Crystal & Symmetry & System & Functional & Remark & Result \\
\hline
zinc-blende AlP & - & substitutional Re impurity at the Al site (ReAl), chemical potentials referenced to the elemental phases & rev-vdW-DF2 with HSE06 band edges & not checked against measurements & formation energy for E$_{F}$ in the middle of the band gap 3.52 eV; thermodynamically stable charge state at E$_{F}$ = E$_{VBM}$ + E$_{g}$/2 0.00 e \\
reaction Ti(N(CH3)2)3Cp(g) + 2 SiH3N(CH3)2(g) → TiSi2(s) + CpH(g) + 5 CH3NCH2(g) + 5 H2(g) & - & - & r2SCAN+rVV10//rev-vdW-DF2 & this method missed its lab check, putting depositions too far uphill & electronic energy change of the reaction, ΔE 7.81 eV; ΔG at 200 °C with each gas at 1 bar 1.66 eV; ΔG at 300 °C with each gas at 1 bar 0.58 eV; ΔG at 400 °C with each gas at 1 bar -0.50 eV \\
HfB$_{2}$ & P6/mmm, #191 & V_Hf–O complex, Hf vacancy creation plus O insertion beside 1 B, chemical potentials set by O$_{2}$ gas and pure hafnium & RPBE on rescaled r2SCAN geometries & not checked against measurements & energy of solution ΔE$_{sol}$ (ZPE not included) 4.82 eV; solution energy E$_{sol}$ with r²SCAN ZPE 4.88 eV \\
bare α-Al2O3(1-102) & - & etch step CH3F(g) → CH3 (on 1 O) + F (on 1 Al) (CH3F breaking its C-F bond), 1.22 nm² cell & r2SCAN+rVV10 & charges from the smooth valence density & transition-state Bader charge q of the reacting aluminum atom 2.52 e; transition-state Bader charge q of the reacting oxygen atom -1.51 e; transition-state Bader charge q of the reacting carbon atom 0.02 e; transition-state Bader charge q of the reacting fluorine atom -0.75 e \\
CH$_{2}$OH adsorbed on Ru(0001) precovered with 3.1 Me-amd per nm² & - & 1.59 nm² cell, Me-amd: N,N'-dimethylacetamidinate & optB88-vdW//rev-vdW-DF2 & the same calculation in rev-vdW-DF2 missed its lab check on clean surfaces; the clean surface's cell may differ in width & weakening of adsorption relative to the clean surface (positive if weaker) 0.46 eV \\
3-atom Zn cluster on TiN(111) capped by 1 ML O occupying the N sites of the following layer & - & most stable configuration found, no reaction with the surface & r2SCAN+rVV10 & this method missed its lab check; an idealized termination; the flat form isn't level & E$_{b}$/n relative to isolated adatoms (positive = attractive) 0.79 eV; energy to remove one atom from the cluster as an isolated adatom 1.22 eV; energy per atom above the bulk-metal reference 0.74 eV; energy released per atom on forming the adsorbed cluster from free gas-phase atoms (positive if exothermic) 0.95 eV \\
amorphous Ga-Zn oxide (Ga:Zn = 5:1) & - & O atom (bonded to 3 Ga; 3.04 Å from the defect) at interstitial H (charge -1; as H on metal; nearest metals Ga at 1.7 Å, Ga at 1.8 Å, Ga at 2.8 Å, Ga at 3.0 Å and Ga at 3.6 Å) & DFT (r2SCAN) & not checked against measurements; a learned potential made the glass; usually not the lowest form at this charge; includes a lasting rearrangement of the glass; without the cell's charged background, about 0.2 eV higher per unit of positive charge; with the core hole its sign may differ & ΔE$_{B}$(O 1s, initial state) with respect to the pristine-film O average -0.19 eV; initial-state O 1s core-level shift (CLS) from the same atom's binding energy in the pristine structure -0.05 eV \\
short-circuited MoSi$_{2}$(001)/HfO$_{2}$(001)/MoSi$_{2}$(001) capacitor with a ferroelectric Pca2_1 film and Si-terminated electrodes & - & 8 cation planes thick, tetragonal MoSi2 strained to fit the film, abrupt single-domain model, polarization counted from cubic fluorite & PBEsol with a finer k-mesh on r2SCAN+rVV10 geometries & the same calculation in r2SCAN+rVV10 missed its lab check; includes any change in the interface's bonding & electron barrier change ΔΦ$_{n}$ upon polarization switching (away from the electrode minus toward it) -0.91 eV \\
HfO2 & P21/c & cleavage through a sheet of interstitial H in the (-111) plane, baddeleyite structure, axes a < b < c, β = 100°, 4.57 H per nm² or 2 per primitive cell of the plane, neutral cell, cut between atomic planes 0.67 Å apart, with O outermost on both sides & DFT (r2SCAN) & - & energy per unit area to pull the two half-crystals rigidly apart by 2.2 Å 2.899 J/m2; unrelaxed cleavage energy at full separation 3.117 J/m2 \\
amorphous indium-zinc oxide (1:2 In:Zn) & - & Zn atom (bonded to 4 O; 2.63 Å from the defect) at interstitial H (charge +1; as a hydroxyl; nearest metals Zn at 2.3 Å, Zn at 2.4 Å, Zn at 2.6 Å, Zn at 2.6 Å and Zn at 2.6 Å) & DFT (r2SCAN) & not checked against measurements; a learned potential made the glass; without the cell's charged background, about 0.2 eV higher per unit of positive charge; with the core hole its sign may differ & ΔE$_{B}$(Zn 1s, initial state) with respect to the pristine-film Zn average 0.27 eV; initial-state Zn 1s core-level shift (CLS) from the same atom's binding energy in the pristine structure 0.35 eV \\
Mo(110) slab with a p(2×1) array of O adatoms in threefold-coordinated hollows (½ monolayer) & - & N atom (in C9H24N3Zr; bonded to 2 C and Zr; one of 2 alike) of reacted Zr(NEtMe)4 (split into C9H24N3Zr (on Mo and O) and C3H8N (on Mo)), at a coverage of 0.55/nm² & r2SCAN+rVV10 & other products may be lower & d_N-C 1.46 Å; d_N-Zr 2.07 Å; vertical position with respect to the top non-H surface atom prior to adsorption 2.4 Å \\
AlN in the flat-layer P6_3/mmc-type hexagonal structure (planarity imposed), with Mg on 25% and Ge on 25% of cation sites & - & zero external stress, random alloy modelled by one Al$_{24}$Mg$_{12}$Ge$_{12}$N$_{48}$ SQS & DFT (r2SCAN) & not checked against measurements & relative energy (wurtzite phase = 0) 276.1 meV per formula unit \\
TiC & Fm$\bar{3}$m, #225 & Sn diffusion by exchange with a vacancy, substitutional on the C site, paired with V_C & DFT (r2SCAN) & - & μ(Sn) in the lowest-energy state 0 Bohr magnetons; ground-state relaxation volume 19.4 Å³; nearest tin-titanium separation in the lowest-energy state 2.45 Å; nearest tin-carbon separation in the lowest-energy state 3.06 Å \\
EtSH adsorbed on bare IrO2(110) & - & coverage 0.83 per nm², reacted: split into C2H5S (on Ir) and H (on O), 1 S-H bond opened & r2SCAN+rVV10 & this method missed its lab check; the thin slab distorts; other products may be lower & E$_{ads}$ for reactive adsorption from the gas phase (negative if exothermic) -3.81 eV \\
2H-AlN & - & substitutional Hf impurity at the Al site adjacent to a vacancy on the N sublattice (HfAl–VN), total magnetic moment 1 μB for q = -1 and 0 μB for q = -2 & HISS & this method missed its lab check & trap level E$_{t}$ − E$_{v}$ (-1/-2) 5.42 eV; trap depth E$_{c}$ − E$_{t}$ (-1/-2) 1.19 eV \\
F diffusion away from the bulk at the Si-terminated ZrSi$_{2}$(021) surface & - & axes c < a < b, weakest-bound atom of a 9.8 F atoms/nm² adlayer (6 per cell), others kept on the surface, from its most stable site 2.58–5.16 Å deep to its most stable site within 2.58 Å below the surface & BEEF-vdW + harmonic transition-state theory on rescaled rev-vdW-DF2 geometries and vibrations & not checked against measurements; a lower minimum on the inner side makes the barrier from there higher; the saddle leads to a state with another adatom moved & common logarithm of the first-order rate constant (s⁻¹) at 200 °C 6.2; common logarithm of the first-order rate constant (s⁻¹) at 300 °C 7.4; common logarithm of the first-order rate constant (s⁻¹) at 400 °C 8.2 \\